Computed values

formula; symmetry; system; method; remark; result
Ru7B3; P63mc; P substituting for B, 8.33% P; DFT-PBEsol; -; density of states N(E) averaged over approximately EF ± 0.4 eV 0.879 states/eV per atom
(1 0 0) ZnBaO2 surface; Pna21; film 12.6 angstroms in thickness; DFT (LDA); -; CBM depth below vacuum 1.42 eV
NbAuAl2; P4/mmm; -; M11-L; -; density of states N(E) averaged over approximately EF ± 0.4 eV 0.287 states/eV per atom
PdCuZnAl; P4mm; (110) surface, 12.9 Å film; DFT-HSE06; doubtful; density of states N(E) averaged over approximately EF ± 0.2 eV 0.257 states/eV per atom
GeBiTe3; P-31m; -; r²SCAN+D3(BJ); -; calculated electronic band gap 0.54 eV
ordered Mg0.5Hg0.5S; -; (010) slab, film thickness ~9 Å, plane indexed on the ordered lattice, Zn replacing the outermost Hg atoms; vdW-DF3-opt1; -; calculated electronic band gap 1.82 eV
PtSeO4; Cmcm; -; DFT-HSE06; -; cell volume per atom 11.9 Å³ per atom
Ti2NbSi2C5; P3m1; antimony at the silicon position (site 1 of 2), 1 of 8 replaced; PET-MAD-S 1.6 (machine-learned potential); -; substitution energy E_sub 2.82 eV
Cd5PbSe6; R3; sulfur at the selenium position (site 2 of 4), 1 of 24 replaced; DFT-r2SCAN; -; "a-axis length 7.703 Å; c lattice constant 21.16 Å; mean dopant–neighbour distance over the 4 closest atoms 2.611 Å; change in average atomic volume -0.514 %"
La2Rh2Au; P4/mbm; -; DFT-HSE06; -; density of states N(E) averaged over approximately EF ± 0.4 eV 0.488 states/eV per atom
(1 0 0) AlSr2GeAs surface; P21/m; film 14.6 angstroms in thickness; HISS; -; valence band maximum below the vacuum level 3.52 eV
Sc4PdCu2Ga; R-3m; neutral Cu-on-Pd antisite, 32-atom cell, from the pure elements; PET-OMAD-S (machine-learned potential); -; E_form 1.34 eV
ordered In0.125Ga0.625Al0.25N; P-4m2; neutral nitrogen-site vacancy (next to 1 Al, 2 Ga and 1 In), supercell size: 32 atoms; DFT-HSE06; -; "calculated largest gap near EF 3.066 eV; calculated gap between the highest occupied and lowest unoccupied levels 0.000 eV"
RhCo8; I4/mmm; (100) surface, 3.7 Å film; DFT-r2SCAN; -; electron work function 4.30 eV
(11-20) Ga2PdPtZr2 surface; P-6m2; film 6.7 angstroms in thickness; DFT-PBEsol; -; surface energy σ 1.99 J/m2
(11-20) InAuSb surface; P3m1; film 10.1 angstroms in thickness; r²SCAN+SOC; doubtful: it includes the strain energy of another functional's geometry; surface energy σ 0.61 J/m2
MnNa2SiSe4; P-4; neutral sodium-site vacancy (site 1 of 3), supercell size: 32 atoms; DFT-r2SCAN; -; "mean outward displacement of first-shell atoms from the defect site -0.197 Å; largest atomic shift in the host crystal 0.617 Å"
ordered Sr0.75Ca0.25O; Pm-3m; -; rigid-ion Morse (force field); -; "shear modulus (VRH average) 45.56 GPa; E_Hill 115.5 GPa; stiffness matrix element C11 186.3 GPa; stiffness matrix element C12 31.48 GPa; stiffness matrix element C44 31.47 GPa; Poisson's ratio (Voigt–Reuss–Hill average) 0.268"
TaZr4Hf3N8; R-3m; -; DFT-r2SCAN; -; density of states N(E) averaged over approximately EF ± 0.4 eV 0.318 states/eV per atom
V2ZrO7; Pa-3; platinum at the zirconium position, 1 of 4 replaced; optB88-vdW; doubtful: it includes the strain energy of another functional's geometry; substitution energy E_sub 10.30 eV
WNb4TiC4; P-1; magnesium at the titanium position, 1 of 4 replaced; DFT-r2SCAN; -; density of states N(E) averaged over approximately EF ± 0.4 eV 0.354 states/eV per atom
Bi2RhMg6; P-62m; -; DFT-HSE06; -; calculated electronic band gap 0.00 eV
PbN3Cl; P21/m; neutral nitrogen-site vacancy (site 3 of 3), 40-atom supercell, referenced to the pure elements; mBEEF; doubtful: it includes the strain energy of another functional's geometry; E_form -0.03 eV
MoCu5; P4/mmm; (110) surface, 3.6 Å film; DFT-HSE06; doubtful: it includes the strain energy of another functional's geometry; surface energy σ 1.60 J/m2
Sc9ZrAl2; P4/mmm; Ge substituting for Al, 1 in 4; DFT-HSE06; -; substitution energy E_sub -0.48 eV
ordered Ge0.8Si0.2; C2/m; neutral antisite germanium on the silicon sublattice, supercell of 30 atoms, under silicon-rich conditions; optB88-vdW; -; E_form -0.08 eV
SnPbS2; P3m1; neutral lead-site vacancy, 36-atom supercell, referenced to the pure elements; DFT (LDA); -; E_form 0.95 eV
LuBiO4; P2/c; (001) surface, 10.8 Å film; rev-vdW-DF2; -; CBM depth below vacuum 6.49 eV
IrPbCsH6; P3m1; neutral cesium-site vacancy, supercell size: 72 atoms; DFT-r2SCAN; -; "net spin magnetic moment per cell 1 μB; maximum local spin moment 0.096 μB"
AuGeP2; I-42d; -; DFT-PBEsol; -; "density of states N(E) averaged over approximately EF ± 0.2 eV 0.480 states/eV per atom; shear modulus (VRH average) 16.73 GPa; E_Hill 47.27 GPa; stiffness matrix element C11 102.4 GPa; stiffness matrix element C12 94.20 GPa; stiffness matrix element C13 77.44 GPa"
TiTe5; Cmcm; sheet, 2 layers; HSE06+D3(BJ); doubtful; electron work function 4.33 eV
(1 1 0) MoTa5 surface; P4/mmm; film 9.2 angstroms in thickness; DFT-PBEsol; -; surface energy σ 2.68 J/m2